α-cristobalite SiO2(101) with 4.9 single silanols per nm², band of the O-H stretch of weakly hydrogen-bonded OH bonded to Si (the lower in wavenumber of 2 such; 2 modes per cell) at the reacting site before the step O-H* + Mo(NMe2)4 → O-Mo(NMe2)3* + HNMe2, 1.6 nm² cell | GGA-PBEsol (remark: such values missed their lab check in r2SCAN+rVV10) | intensity-weighted harmonic frequency ΣI_iω_i/ΣI_i 3492 1/cm
Al4Sb3As (P-43m), Sc on Al's site, an ordered alloy, with the pure elements as reservoirs | HSE (remark: a hybrid suits this metal reservoir poorly; not checked against measurements) | formation energy for EF in the middle of the band gap -0.38 eV | energetically most favorable charge state, Fermi level halfway between VBM and CBM 0.00 e | formation energy (charge 0, Fermi level at VBM) -0.38 eV
monoclinic HfO2, Si–Zr defect pair (SiHf–ZrHf), charge -1, C1 symmetry, atom: the defect's Si, with 3 O as neighbours | r²SCAN | largest principal self-force constant with all other atoms frozen 33.2 eV/Å² | on-site force constant along the intermediate principal axis (all other atoms fixed) 25.1 eV/Å² | on-site force constant along the softest direction (all other atoms fixed) 20.3 eV/Å²
breakup of surface-bound SiH2Br into an adsorbed SiHBr fragment and one hydrogen adatom on the scandium/silicon-terminated (010) face of ScSi (c the shortest axis, b the longest) | harmonic transition-state theory on r²SCAN+rVV10//rev-vdW-DF2 (remark: the same calculation in rev-vdW-DF2 missed its lab check on barriers; a bond is so stretched that an adsorbate may be little more than its pieces; the saddle has no imaginary mode on a rigid slab) | log10 of the rate constant of the forward reaction in s⁻¹ at 200 °C 6.1 | log10 of the rate constant of the forward reaction in s⁻¹ at 300 °C 7.2 | log10 of the rate constant of the forward reaction in s⁻¹ at 400 °C 7.9
beta-Si3N4 (P63/m), O on N's site next to interstitial O, on the N site with 3 Si neighbours at a mean 1.74 Å, net spin 1 μB at charge -2 and 0 μB at charge -3 | HSE (remark: one charge is never the lowest (negative U); one vibration describes it poorly; such values missed their lab check) | Huang–Rhys factor S for relaxation in charge state -2 from the geometry of charge state -3 35 | effective phonon frequency ħΩ for charge state -2 in the -2/-3 configuration coordinate diagram 48 meV | Huang–Rhys factor S for relaxation in charge state -3 from the geometry of charge state -2 39 | effective phonon frequency ħΩ for charge state -3 in the -2/-3 configuration coordinate diagram 41 meV | photoluminescence linewidth at 0 K for recombination of a valence-band hole with the defect in charge state -3 0.51 eV
HfO2:Ce (Pca2₁, Ce on 12.5% of cation sites), (111)-oriented film at -2% epitaxial strain, biaxial, one Hf28Ce4O64 special quasirandom structure, uniform switching in which polar layers become spacers and vice versa | r²SCAN (remark: the same calculation in r2SCAN+rVV10 missed its lab check; real films switch at far lower fields) | forward intrinsic coercive field (maximum-slope estimate from the switching path) 8.9 MV/cm | homogeneous-switching coercive field from the path's steepest slope, backward 7.3 MV/cm
gaseous NbCl5(NCMe)⁺, doublet, cation of: (acetonitrile)pentachloroniobium | ωB97X-D3(BJ) | maximum Hirshfeld atomic spin population for Cl 0.50 | Hirshfeld spin population on the acetonitrile ligand 0.00
2H polytype of WS2 (P63/mmc) with selenium replacing 6.25% of the sulfur (2.3×10²¹ dopant atoms per cm³), layered bulk, neutral dopants in a periodic supercell, undoped r2SCAN+rVV10 lattice parameters, without SOC | LAK on r²SCAN+rVV10 geometries (remark: the same calculation in HSE06 missed its lab check) | computed energy gap change due to doping, between the band edges of host character -0.022 eV
polar orthorhombic (Pca21) Hf0.5Zr0.5O2 with Y on 12.5% of the cation sites and Mo on 6.25% of the cation sites, stress-free, one quasi-random Hf13Zr13Y4Mo2O64 cell, lowest unconstrained path found for polarization reversal in 32 formula units | r²SCAN+rVV10 (remark: the saddle is unconfirmed) | V/N_cation at the transition state 34.50 Å^3 | computed band gap Eg (at the transition state) 2.26 eV
hexagonal La2O3 (P-3m1), F on O's site next to Ge on La's site, charge -1, spin 1/2, on the O site with 4 La at a mean 2.39 Å, about C1 symmetry, nucleus: O with 1 Ge at 1.99 Å and 5 La at 2.63 to 2.96 Å, 1.99 Å from the atom with the most spin | HSE (remark: this charge is never the stable one) | ¹⁷O principal hyperfine coupling constant (smallest in magnitude) 2.18 MHz | principal component of A(¹⁷O) with the second-largest magnitude 2.45 MHz | ¹⁷O A-tensor eigenvalue of largest magnitude -18.0 MHz | core correction A1c to the ¹⁷O Fermi-contact hyperfine coupling 4.90 MHz
decomposition of SiI3N(C(CH3)(NCH(CH3)2))(CH(CH3)2)* to iPr-amd* and SiI3* on the Ni/Si termination of NiSi(010) (b < a < c axis convention), iPr-amd: N,N'-diisopropylacetamidinate | r²SCAN+rVV10//rev-vdW-DF2 (remark: the same calculation in rev-vdW-DF2 missed its lab check; the surface itself rearranges; a lower, chelated state may have been missed; a lower path, on which other bonds change too, may exist; only an estimate, as no saddle converged; further bonds break past the saddle) | intrinsic activation energy of the surface step, from the adsorbed reactant 0.55 eV
gaseous SiFI2, name: fluorodiiodosilyl radical | G0W0@ωB97X-D3(BJ)//ωB97X-D3(BJ) (remark: not checked against measurements) | ionisation energy of occupied level 1, counted from the highest, degenerate levels grouped 8.8 eV | ionisation energy of occupied level 2, counted from the highest, degenerate levels grouped 10.0 eV | ionisation energy of occupied level 3, counted from the highest, degenerate levels grouped 10.3 eV | ionisation energy of occupied level 4, counted from the highest, degenerate levels grouped 10.8 eV | ionisation energy of occupied level 5, counted from the highest, degenerate levels grouped 11.3 eV | ionisation energy of occupied level 6, counted from the highest, degenerate levels grouped 11.8 eV
reaction AlH3(N(CH3)3)* → AlH3* + N(CH3)3* on Al-terminated θ-CuAl2(001) precovered with 2.2 hfac per nm², 1.83 nm² cell, hfac: hexafluoroacetylacetonate | RPBE//rev-vdW-DF2 (remark: the surface itself rearranges; the layer rearranges into a lower form than its reference; the layer has a lower arrangement that the search missed; counts from the reactant's rearranged layer; the search may have missed a lower arrangement of the layer; no saddle, and the path may rise further) | barrier along the proposed path, relative to the adsorbed reactant 0.26 eV
transformation of Ta(O)(OH)2(NHTa(O)(OH)2) into Ta(O)(OH)2(NH2) and Ta(O)(OH)3 by reaction with H2O under aqueous conditions, non-ionized species at 1 mol·L⁻¹ in pure water, solvent not modeled explicitly | PBE0-D3(BJ)/SMD//B3LYP-D4 (remark: checked against only a few measurements) | Gibbs free energy change for the reaction at 25 °C -45.0 kJ mol⁻¹
wurtzite AlN (P63mc), Li on Al's site next to interstitial H, charge +1, spin 1, about Cs symmetry, nucleus: N with 4 Al at 1.88 to 1.90 Å, 2.92 Å from the atom with the most spin, mean of 2 alike | r²SCAN on HSE06 geometries (remark: the ground state is unsure) | CQ(¹⁴N) 0.16 MHz | Voronoi spin population of the atom 0.042 electrons
HfO2 (polar orthorhombic Pca2₁) doped with Tm on 6.25% of the cation sublattice and charge-balanced by vacancies on 1.56% of O sites, cell and ions relaxed to zero stress, single Hf30Tm2O63 SQS cell, single-domain state, 1 along the long axis, 3 along P measured from the fluorite phase | r²SCAN (remark: not checked against measurements) | d33 -1.5 pm/V | d31 -3.1 pm/V | d32 -1.8 pm/V | d15 -3.0 pm/V | d24 6.6 pm/V | effective piezoelectric coefficient d33,f of a clamped film along c -2.99 pm/V
SiHCl2 adsorbed on Si-terminated TaSi2(10-12) precovered with 7.9 Br per nm², 1.53 nm² cell | r²SCAN+rVV10//rev-vdW-DF2 (remark: the same calculation in rev-vdW-DF2 missed its lab check on clean surfaces; the surface itself rearranges; the layer rearranges into a higher form than its reference, and a lower one may exist; the layer has a lower arrangement that the search missed; may include a further rebuilding of the surface) | formation energy taking HCl(g), SiH4(g) and H2(g) as reference states -1.22 eV
β-Ga2O3, Be–S defect pair (BeGa–SO), charge 0, spin 1/2, on the Ga site with 4 O at a mean 1.84 Å and the O site with 3 Ga at a mean 1.91 Å, about Cs symmetry, nucleus: Be with 3 O at 1.61 to 1.62 Å and 1 S at 2.17 Å, part of the defect, 2.17 Å from the atom with the most spin | HSE (remark: this charge is never the stable one) | isotropic hyperfine coupling constant for ⁹Be 1.71 MHz | ⁹Be anisotropic hyperfine parameter b (A∥ = a + 2b) -0.64 MHz | CQ(⁹Be) 1.42 MHz | quadrupolar asymmetry parameter ηQ 0.04 | Voronoi spin population of the atom 0.006 electrons | PAW-sphere s spin population of the atom -0.001 electrons
amorphous In-Zn-O with In:Zn = 1:2, O atom (bonded to 1 In and 3 Zn at 1.99 to 2.27 Å), defect-free quenched configuration #5 | HSE06 on r²SCAN geometries (remark: such values missed their lab check; a learned potential made the glass; the sign means little, as η is near 1) | ¹⁷O quadrupole coupling C_Q (eQV_zz/h) -4.01 MHz
V_Ga near the HfO2/GaN(0001) interface, interface 1: Ga-polar GaN(0001) against HfO2, site 6.1 Å into GaN with 4 N neighbours | HSE (remark: one site in one model) | spin-only total magnetic moment of the supercell, charge state -1 2 μ_B | d_min(N–N) across the vacancy, q = -1 3.37 Å | highest Hirshfeld atomic spin density, on N, q = -1 0.74 μ_B
amorphous Al2O3 sandwiched between Mo(110) electrodes with 6.2 additional O atoms/nm², Mo atom (bonded to 1 O at 2.21 Å, 9 Mo at 2.59 to 3.25 Å and 1 Al at 2.75 Å; bonded to the added Al; in the electrode's outer plane) at Al on Mo's site (1.0 Å outside the electrode's outer plane) in a stack | PBEsol ΔSCF on r²SCAN geometries (remark: atoms' shifts narrowly missed their lab check; one small model of the interface; the stack has a lower, rebuilt form) | Mo 3d core-level shift relative to the same atom in the defect-free structure -0.24 eV | initial-state Mo 3d binding energy shift relative to the same atom in the defect-free structure -0.21 eV | Mo 3d ΔBE, final-state part (with defect minus without, same atom) -0.03 eV
O vacancy with added H and F near the interface of GeO2 on Ge(001), at a depth of 0.4 Å in amorphous GeO2 from interface 1 | HISS (remark: one site in one model; one charge is only metastable; the same calculation in HSE06 missed its lab check) | +2/+1 CTL with respect to the VBM of Ge 1.25 eV | +1/0 CTL with respect to the VBM of Ge -0.95 eV
intermediate of the gas-phase oxidative addition Ir(C2H4)(acac) + CH4 → IrH(C2H4)(acac)(CH3), singlet, with both the old and the new bonds; acac: acetylacetonate | ωB97X-D3(BJ) | C–H distance (bond broken in the reaction) 1.18 Å | Mayer bond order of the C–H bond broken in the reaction 0.72 | separation of the iridium and carbon atoms between which the reaction forms a bond 2.35 Å | MBO of the Ir–C bond that forms in the reaction 0.34 | separation of the iridium and hydrogen atoms between which the reaction forms a bond 1.75 Å | MBO of the Ir–H bond that forms in the reaction 0.32
the gas-phase dissociation Hdmamp → CH2NMe2 + (CH3)2COH, parent molecule: 1-dimethylamino-2-methyl-2-propanol | CCSD(T)//ωB97X-D3(BJ) (remark: not checked against measurements) | BDE(0 K) 3.34 eV
amorphous Ga-Zn-O with Ga:Zn = 5:1, Zn atom (bonded to 3 O; 3.44 Å from the defect) at an O vacancy holding two H (charge 0; as two H on metals; the missing O was bonded to 3 Ga; nearest metals Ga at 1.7 Å, Ga at 1.9 Å, Ga at 2.3 Å, Ga at 3.3 Å and Ga at 3.4 Å) | r²SCAN (remark: such values missed their lab check; a learned potential made the glass) | ⁶⁷Zn C_Q 42.6 MHz | ηQ 0.53
Ge, S–Sn defect pair (SGe–SnGe), total spin moment of 0 μB in the +2 charge state and 1 μB in the +1 charge state | DD-r²SCAN | (+1/+2) charge transition level above the VBM 0.23 eV | (+1/+2) charge transition level below the CBM 0.47 eV
amorphous 3:2:1 indium-gallium-zinc oxide, Zn atom (bonded to 4 O; to 5 O without the defect; 2.21 Å from the defect) at an O vacancy (charge 0; the missing O was bonded to 1 In, 1 Ga and 2 Zn; nearest metals In at 1.7 Å, Zn at 1.9 Å, Zn at 2.2 Å, Ga at 2.6 Å and In at 3.6 Å) | r²SCAN (remark: such values missed their lab check; a learned potential made the glass; includes a lasting rearrangement of the glass) | ⁶⁷Zn C_Q 13.3 MHz | ηQ 0.26
TiN (Fm-3m), open step along [11-2] on the Ti-ended (111) surface, unreconstructed, one layer high | LDA on rescaled PBEsol geometries (remark: the same calculation in r2SCAN+rVV10 missed its lab check; the unreconstructed terrace may be unstable against steps) | isolated-step energy per unit length (extrapolated from terrace widths of 4.5 to 13.4 Å) -200.9 meV/Å
amorphous In-Zn-O with In:Zn = 5:1, O atom (neighbours In at 2.10 Å (which has 5 O), In at 2.14 Å (5 O), In at 2.19 Å (5 O); 3.18 Å from the defect) at an O vacancy (charge +2; the missing O was bonded to 3 In; nearest metals In at 2.3 Å, In at 2.5 Å, In at 3.2 Å, In at 3.6 Å and In at 3.7 Å), 1 eV line broadening, absolute energy scale set by the measured peak of ZnO | r²SCAN with a full core hole (remark: such values missed their lab check; a learned potential made the glass; includes a lasting rearrangement of the glass) | oxygen K-edge XAS onset (0.25 Mb cross-section threshold) 530.87 eV | center of mass of the O K-edge XAS spectrum between 528 and 548 eV 538.09 eV | position of the 1st of 5 absorption peaks at the O K edge 532.0 eV | energy of the 2nd of 5 maxima in the oxygen K-edge X-ray absorption spectrum 533.6 eV | O K-edge absorption peak energy (3rd of 5 peaks) 535.1 eV | X-ray absorption peak energy Ep (O K edge, 4th of 5 peaks) 537.0 eV
reaction Ru(PhEt)(chd)* → Ru(PhEt)* + chd* on Ru(10-15) precovered with 11.8 H per nm², 1.69 nm² cell, PhEt: ethylbenzene, chd: 1,3-cyclohexadiene | harmonic transition-state theory on rev-vdW-DF2 (remark: this method missed its lab check on clean surfaces' barriers; the barrier may be far too high, as the top wasn't joined to the reactant; any barrier to entering the layer is left out; no saddle, as the path falls straight to the products; may be too fast, as any rise to the separated fragments isn't counted) | log10 γ (reaction probability per gas-phase collision with the surface, no blocking by the layer, 300 °C) 0.0
monoclinic β-Ga2O3 (C2/m) with 8.33% of the Ga atoms replaced by Re (3.2×10²¹ cm⁻³), periodic supercell, dopant charge state q = 0, site next to 6 O, undoped r2SCAN cell parameters, SOC not included | r²SCAN (remark: not checked against measurements; dopant states pin the Fermi level, so the carrier count is an estimate) | Re character at the bottom of the conduction band 10 % | conduction band edge spin splitting (minority minus majority) -0.033 eV
orthorhombic (Pca2_1) Hf0.5Zr0.5O2(001) ferroelectric capacitor with O-terminated IrO2(100) electrodes at zero bias, 8 cation planes thick, ordered alloy, rutile IrO2 strained to fit the film, abrupt single-domain model, polarization counted from cubic fluorite, with 1/2 O removed for each outermost cation at its top interface, polarized toward the top interface | spin-polarized r²SCAN+rVV10 on geometries relaxed without spin (remark: not checked against measurements; an electrode reconstructed; the film became distorted at an interface; the reference film became distorted at an interface; includes any change in the interface's reconstruction) | uncorrected reaction energy for oxygen loss from the stoichiometric interface, referred to O2 at 0 K 3.11 eV per O removed